DFT results

- amorphous InGaZnO4 of low density (4.75 g/cm³), In atom (with a share of the trapped electrons; neighbours O at 2.03, 2.11 and 2.18 Å; nearest metal In at 2.72 Å; 3.72 Å from the defect) at interstitial H (charge -1; as a hydroxyl; nearest metals Zn at 2.6 Å, Zn at 2.6 Å, In at 2.7 Å, Ga at 2.8 Å and Ga at 3.1 Å): r²SCAN ΔSCF (remark: not checked against measurements; a learned potential made the glass; metals trap two of the electrons, and in HSE06 such forms are almost never as stable as charge +1; without the cell's charged background, about 0.2 eV higher per unit of positive charge) In 3d binding energy relative to the average for indium in the defect-free film -0.22 eV